DFT results

Formula & Space group & System & Theory & Remark & Surface energy γ [J/m2] & expt. \\
\hline
Ba2Ag2PBi & P-6m2 & (11-20) surface, thickness t = 7.1 Å & PBEsol & - & 0.72 & - \\
TaNb2C3 & Immm & (010) surface, 4.4 Å film & rev-vdW-DF2 & doubtful: it includes the strain energy of another functional's geometry & 2.00 & - \\
SnGe4C & P3m1 & (11-20) surface, thickness t = 7.7 Å & r²SCAN & doubtful: it includes the strain energy of another functional's geometry & 0.49 & - \\
ordered BeCd0.5Zn0.5Te1.5Se0.5 & Cm & (010) surface, thickness t = 6.2 Å & PBEsol & - & 0.40 & - \\
zirconium tantalum carbide ZrTa2C3 & Immm & (001) surface, thickness t = 4.8 Å & PET-OMAD-S (machine-learned potential) & - & 4.17 & - \\
quartz (SiO2) & P3_121 & (0001) surface, thickness t = 7.4 Å & PBEsol & - & 2.34 & SiO2 (quartz, P3121): mean surface energy 0.78 J/m² (powder) \\
scandium oxide Sc2O3 & R-3c & (0001) surface, thickness t = 9.6 Å & PBE & - & 1.21 & - \\
SnCSi6 & R3m & (11-20) surface, thickness t = 3.7 Å & PET-OMat-S (machine-learned potential) & - & 0.81 & - \\
4H-ZnS & P6_3mc & (11-20) surface, thickness t = 7.7 Å & RPBE & doubtful: it includes the strain energy of another functional's geometry & 0.35 & - \\
Mg-Au compound Mg3Au & P6_3/mmc & (0001) surface, thickness t = 12.7 Å & PBEsol & - & 0.97 & - \\
Fe-Ni-Al compound Fe2Ni3Al5 & C2/m & (010) surface, thickness t = 7.9 Å & PBE & doubtful: it includes the strain energy of another functional's geometry & 1.97 & - \\
Si3CGe2 & Imm2 & (100) surface, 7.2 Å film & PBEsol & - & 1.15 & - \\
A-type Y2O3 & P-3m1 & (0001) surface, 5.9 Å film & WC & - & 0.86 & Y2O3 (cubic, Ia-3): mean surface energy 1.66 J/m² (surface enthalpy) \\
B1 ZrN & - & (110) surface, thickness t = 11.4 Å & rev-vdW-DF2 & doubtful: it includes the strain energy of another functional's geometry & 2.95 & - \\
rock-salt ScN & - & (001) surface, thickness t = 9.0 Å & BLYP & - & 0.97 & - \\
ordered Hf0.5Zr0.5O2 & I4_1/a & (110) surface, thickness t = 5.4 Å & PBEsol & - & 1.77 & - \\
Ti5CN4 & Immm & (010) surface, thickness t = 8.5 Å & PET-OMat-S (machine-learned potential) & - & 1.13 & - \\
titanium chromium nitride TiCrN2 & P4/mmm & (110) surface, thickness t = 6.2 Å & PBEsol & - & 1.39 & - \\
Ti-Ta-Ru compound TiTaRu2 & Fm-3m & (110) surface, thickness t = 8.8 Å & r²SCAN+rVV10 & doubtful: it includes the strain energy of another functional's geometry & 2.67 & - \\
calcium cadmium arsenide CaCd2As2 & P-3m1 & (11-20) surface, thickness t = 4.5 Å & PBE & - & 0.54 & - \\
NaMoSO & R3m & (11-20) surface, thickness t = 4.6 Å & r²SCAN+rVV10 & doubtful: it includes the strain energy of another functional's geometry & 0.60 & - \\
Co-Ni-Al compound CoNiAl2 & Pmm2 & (110) surface, thickness t = 6.5 Å & PBE & - & 1.34 & - \\
MnP-type WP & Pnma & (001) surface, 6.3 Å film & PBEsol & doubtful: it includes the strain energy of another functional's geometry & 2.60 & - \\
Mo-Os compound MoOs & P-6m2 & (11-20) surface, thickness t = 9.6 Å & PET-OMAD-S (machine-learned potential) & - & 3.12 & - \\